Computed values

Within WC, the (001) surface of TiO2 (space group Pnma) (4.5 Å film) is found to have a calculated energy gap of 2.03 eV. When bulk TiO2 (anatase, I41/amd) is measured, the band gap is 3.2 eV.